Calculated properties

- the reaction NH3* + O* → NH2* + OH* on Si-terminated NiSi2(111): RPBE//rev-vdW-DF2 (remark: not checked against measurements) reaction energy with each species adsorbed separately -1.02 eV
- amorphous SiO$_{2}$ with 4.1 OH/nm², reaction O-H* + Ru(tmm)(CO)3 → O-Ru(CO)3(tmm·H)* (Ru(tmm)(CO)3 = tricarbonyl(trimethylenemethane)ruthenium) at a full inhibitor layer of butyl(dimethylamino)dimethylsilane (bound by SiMe2(nBu)(NMe2) + H* → SiC6H15* + C2H7N; 2.1 per nm²), surface cell area 1.45 nm²: ωB97M-V//r2SCAN+rVV10 (remark: not checked against measurements; one patch of a glass that a learned potential made; the slab has a lower form) final-state energy with products adsorbed, relative to reactants at infinite separation -0.06 eV
- the reaction H2O* + Br* → HBr* + OH* on Mo(110) precovered with 6.2 Br per nm², 1.12 nm² cell: rev-vdW-DF2 (remark: not checked against measurements) reaction energy with each species adsorbed separately 1.08 eV
- bare Cu(111), reaction Ru(EtCp)2 → C14H17Ru* + H* (by C-H scission; Ru(EtCp)2 = bis(ethylcyclopentadienyl)ruthenium) at a full inhibitor layer of 2,2,6,6-tetramethyl-3,5-heptanedione (enol) (bound by Hthd → C11H19O2* + ½ H2; 1.3 per nm²), less one molecule per cell,, 1.48 nm² cell: r2SCAN+rVV10 (remark: not checked against measurements; no path to this product was searched; the inhibitors move aside, over an unknown barrier) final-state energy with products adsorbed, relative to reactants at infinite separation -0.99 eV
- the reaction CHCH2CHC* → CCH2CHC* + H* on Ru(0001): optB88-vdW//rev-vdW-DF2 (remark: not checked against measurements) reaction energy with each species adsorbed separately -0.41 eV
- decomposition of adsorbed CCHCH$_{2}$CCCHCHC to adsorbed CCH$_{2}$CHC and adsorbed CCHCHC on the Ir(111) surface: rev-vdW-DF2 (remark: not checked against measurements) reaction energy with each species adsorbed separately -0.06 eV
- Si(100)-(2×1), with one Cl on each dimer atom, reaction SiH3Me → SiH2Me* + H* (opening one of the surface's Si-Si bonds; SiH3Me = methylsilane), 1.18 nm² cell: rev-vdW-DF2//r2SCAN+rVV10 (remark: not checked against measurements) final-state energy with products adsorbed, relative to reactants at infinite separation 0.74 eV
- (CH$_{3}$)$_{3}$CNH$_{2}$* → (CH$_{3}$)$_{3}$CNH* + H* on the N-terminated ε-TaN(10-11) surface: r2SCAN+rVV10//rev-vdW-DF2 (remark: not checked against measurements) reaction energy with each species adsorbed separately -1.16 eV